Simulation summary

crystal, space group, system, theory, remark, result
Na3LiAgCl3Br2, No. 44, -, DFT (PBEsol), doubtful, orientationally averaged effective hole mass (harmonic average) 1.543 m0
Cs2InBiBrCl5, I4mm, -, DFT (PBE), -, orientationally averaged effective hole mass (harmonic average) 0.187 m0
AgBiMo2O8, No. 82, -, PBE+U, doubtful, orientationally averaged effective hole mass (harmonic average) 5.459 m0
BiSbTe3, P2/m, "sheet, 2 layers", optB88-vdW, -, orientationally averaged effective hole mass (harmonic average) 0.203 m0
Pb3Bi5SbTe12, -, sheet, DFT (PBEsol), -, orientationally averaged effective hole mass (harmonic average) 0.252 m0
Sn2Ge2S3Te, No. 6, -, rSCAN, -, orientationally averaged effective hole mass (harmonic average) 0.602 m0
TiSiN2O, No. 9, -, DFT (r2SCAN), doubtful, orientationally averaged effective hole mass (harmonic average) 2.435 m0
HfZrGe2O8, No. 6, -, DFT (PBE), doubtful, orientationally averaged effective hole mass (harmonic average) 3.156 m0
monoclinic indium monoselenide, No. 12, "sheet, 1-layer-thick film", DFT (LDA), -, orientationally averaged effective hole mass (harmonic average) 0.615 m0
Cs2AlGaS4, No. 5, -, DFT (PBEsol), -, orientationally averaged effective hole mass (harmonic average) 1.940 m0; Voigt–Reuss–Hill shear modulus 8.26 GPa; aggregate Young's modulus Y (VRH) 21.23 GPa; Γ-point frequency of the computational cell's topmost phonon branch 470.2 cm⁻¹; ΔE_mix vs. C2/c CsGaS2 and C2/c CsAlS2 1.949 meV atom⁻¹; Poisson's ratio from the Hill-averaged bulk and shear moduli 0.286
Ba2SrCaTi4O12, I4/mmm, -, DFT (r2SCAN), doubtful, orientationally averaged effective hole mass (harmonic average) 1.205 m0
CdMgZn2Se4, No. 111, -, DFT (PBE), -, orientationally averaged effective hole mass (harmonic average) 0.277 m0; Voigt–Reuss–Hill shear modulus 20.09 GPa; aggregate Young's modulus Y (VRH) 53.25 GPa; Γ-point frequency of the computational cell's topmost phonon branch 284.2 cm⁻¹; ΔE_mix vs. P-43m CdZn3Se4 and P-43m CdMg3Se4 5.059 meV atom⁻¹; Poisson's ratio from the Hill-averaged bulk and shear moduli 0.325
BaAg2TiS4, I222, -, DFT (r2SCAN), -, orientationally averaged effective hole mass (harmonic average) 0.350 m0
VCoSi, F-43m, -, DFT (LDA), -, orientationally averaged effective hole mass (harmonic average) 0.620 m0
BiSbS3, No. 12, -, PBE+D3(BJ), doubtful: the gap is so narrow that the bands may be inverted, orientationally averaged effective hole mass (harmonic average) 0.289 m0
WTeSe, No. 12, -, rev-vdW-DF2, -, orientationally averaged effective hole mass (harmonic average) 1.065 m0
Ga3Te2S, No. 12, -, DFT (LDA), -, orientationally averaged effective hole mass (harmonic average) 0.429 m0
β-gallium(II) sulfide, No. 194, "sheet, N = 2 layers", r²SCAN+rVV10, -, orientationally averaged effective hole mass (harmonic average) 3.951 m0
tin monoxide (SnO), No. 31, -, PBE+D3(BJ), -, orientationally averaged effective hole mass (harmonic average) 0.854 m0
CdHgZr2S6, No. 155, -, SCAN, -, orientationally averaged effective hole mass (harmonic average) 0.774 m0
Al2HfO5, No. 63, -, DFT (r2SCAN), -, orientationally averaged effective hole mass (harmonic average) 1.091 m0
W4Se7S, No. 160, "sheet, N = 2 layers", r²SCAN+D3(BJ), -, orientationally averaged effective hole mass (harmonic average) 1.173 m0
rhombohedral BiI3, R-3, -, DFT (LDA), -, orientationally averaged effective hole mass (harmonic average) 1.142 m0
Bi2Sb2S3Te3, Cm, -, DFT (r2SCAN), -, orientationally averaged effective hole mass (harmonic average) 0.240 m0